## Ge2SeTe [Pmc21]
r2SCAN+rVV10 results
a: 3.985 Å
lattice constant b: 4.590 Å
c lattice constant: 11.45 Å
ρ: 5.582 g/cm3
average nearest-neighbour interatomic distance: 2.600 Å
average spacing between neighboring layers: 5.722 Å

## CaY2Al9 [R-3m, no. 166]
vdW-DF2 results
density of electronic states g(E) within roughly 0.4 eV on either side of the Fermi level: 0.467 states/eV per atom